Simulation summary

AgAuTe2 (C2/m) / vdW-DF / calculated band gap: 0.00 eV
ZrW2S5Se (Cm), under 6 GPa pressure / HSE12 / calculated band gap: 0.00 eV
PtCu2 (I4/mmm) / r2SCAN+rVV10 / calculated band gap: 0.00 eV
K2NaBi (P63/mmc), under biaxial strain of -3% in the (0001) plane, other dimensions fixed / r2SCAN+D3(BJ)-ATM / calculated band gap: 0.48 eV
Ti6HfNb2In3 (Cmmm), -2.4% biaxial strain in the (001) plane / rev-vdW-DF2 / calculated band gap: 0.00 eV
TiRu3 (Pm-3m) / PBEsol / calculated band gap: 0.00 eV
Cd6SSeTe4 (P3m1) / HLE17 / calculated band gap: 0.00 eV
SnHfGe2O7 (C2) / DD-RSH-CAM / calculated band gap: 5.05 eV
MgScCuTe3 (P21/m) / HSE06 / calculated band gap: 1.06 eV
LaRu2GeAs (I4mm) / PBEsol / calculated band gap: 0.00 eV
Al5Ni (P4/mmm) / OFR2 / calculated band gap: 0.00 eV
Ba3Zn2Sb4 (C2/m) / HSE06 / calculated band gap: 0.00 eV
ordered PbS0.6Se0.4 (Immm) / WC (remark: doubtful: the gap is so narrow that the bands may be crossed or inverted) / calculated band gap: 0.11 eV
ZrTiNi2Ge2 (R3m) / vdW-DF3-opt2 / calculated band gap: 0.65 eV
Na2Ag3Br5 (C2/m) / evGW0@r2SCAN / calculated band gap: 3.32 eV
In3AlN3P (P3m1) / HSE06 / calculated band gap: 0.00 eV
Zn2SnGeN4 (I-4), [001] axis strained uniaxially by +0.5% / HSE06 / calculated band gap: 2.01 eV
paramontroseite vanadium dioxide (Pnma), (001)-plane biaxial strain: -1% / HSE06 (remark: doubtful) / calculated band gap: 1.15 eV [experiment: unstrained VO2 (phase not stated): band gap = 0.67 eV (semiconducting state, below transition)]
Mn2AuC (C2/m) / LDA / calculated band gap: 0.00 eV
Be2Cd2Se3Te (Pm) / HSE06 / calculated band gap: 1.54 eV
Ba2ZrGeO6 (Fm-3m) / mBEEF / calculated band gap: 4.23 eV
8H-silicon carbide, [0001] axis strained uniaxially by -1.5% / DD-r2SCANH / calculated band gap: 2.89 eV [experiment: unstrained SiC (8H, P63mc): band gap = 2.86 eV (indirect, exciton gap)]
Nb5MoC3N3 (P3m1) / HSE06 / calculated band gap: 0.00 eV
ordered CdS0.25Te0.75 (Cm) / sX-LDA / calculated band gap: 0.89 eV